First-principles data

- Hf3TaAl2C2 (P3m1): r²SCAN minimum Ta–C interatomic distance 2.21 Å, minimum Hf–C interatomic distance 2.24 Å, minimum Ta–Al interatomic distance 2.88 Å, minimum Hf–Al interatomic distance 2.98 Å
- C18H28MnN6O2S2 (P-1): r2SCAN+rVV10 minimum H–O interatomic distance 0.98 Å, minimum H–C interatomic distance 1.08 Å, minimum N–C interatomic distance 1.18 Å, minimum C–S interatomic distance 1.63 Å, minimum N–Mn interatomic distance 2.15 Å
- ScHf2Zn3 (P4/mmm): r²SCAN minimum Hf–Zn interatomic distance 2.85 Å, minimum Sc–Zn interatomic distance 2.86 Å
- YRhAl3 (Pnma): r²SCAN minimum Rh–Al interatomic distance 2.40 Å, minimum Y–Al interatomic distance 3.06 Å
- HgCrF5 (C2/c): r2SCAN+U minimum Cr–F interatomic distance 1.89 Å, minimum Hg–F interatomic distance 2.17 Å
- Ca6Cu2Si7 (C2/m): r²SCAN nearest-neighbour Si–Si distance 2.39 Å, minimum Cu–Si interatomic distance 2.42 Å, minimum Ca–Cu interatomic distance 3.02 Å, minimum Ca–Si interatomic distance 3.02 Å
- Sr3NiIn3 (C2/m): r²SCAN minimum Ni–In interatomic distance 2.61 Å, nearest-neighbour In–In distance 3.10 Å, minimum Sr–Ni interatomic distance 3.32 Å, minimum Sr–In interatomic distance 3.37 Å
- ErRuGa3 (Pm-3m): r²SCAN minimum Ru–Ga interatomic distance 2.64 Å, nearest-neighbour Ga–Ga distance 2.68 Å, minimum Er–Ga interatomic distance 2.92 Å
- Y2RuGa4Ge2 (I4/mmm): r²SCAN minimum Ru–Ga interatomic distance 2.50 Å, minimum Ga–Ge interatomic distance 2.89 Å, minimum Y–Ge interatomic distance 2.96 Å
- RbNaBeBr4 (P21/m): r2SCAN+rVV10 minimum Be–Br interatomic distance 2.16 Å, minimum Na–Br interatomic distance 2.89 Å, minimum Rb–Br interatomic distance 3.33 Å
- YHfB4 (P6/mmm): r²SCAN nearest-neighbour B–B distance 1.85 Å, minimum Hf–B interatomic distance 2.52 Å, minimum Y–B interatomic distance 2.71 Å
- C21H15NO8 (P1): r2SCAN+rVV10 minimum H–O interatomic distance 1.03 Å, minimum H–N interatomic distance 1.04 Å, minimum C–H interatomic distance 1.08 Å, minimum C–O interatomic distance 1.22 Å, nearest-neighbour C–C distance 1.37 Å